r2SCAN+rVV10 run on In₄IrLi₃ (space group #139) finished: shear modulus = 40 GPa, Young's modulus = 101 GPa
r²SCAN run on InGeTe₃ (space group #162) finished: shear modulus = 12 GPa, Young's modulus = 29 GPa
r2SCAN+U run on FeMgGe₂O₆ (space group #15) finished: shear modulus = 64 GPa, Young's modulus = 165 GPa
r2SCAN+U run on Li2TiSiO5 (space group P4/nmm) finished: shear modulus = 69 GPa, Young's modulus = 171 GPa
r²SCAN run on Ir₆Hf₂B (space group #225) finished: shear modulus = 162 GPa, Young's modulus = 411 GPa
r2SCAN+rVV10 run on β-V₂O₅ (space group #11) finished: shear modulus = 48 GPa, Young's modulus = 115 GPa
r²SCAN run on Ho₂LaS₄ (space group #63) finished: shear modulus = 40 GPa, Young's modulus = 104 GPa
r2SCAN+rVV10 run on WTa₅ (space group #12) finished: shear modulus = 76 GPa, Young's modulus = 204 GPa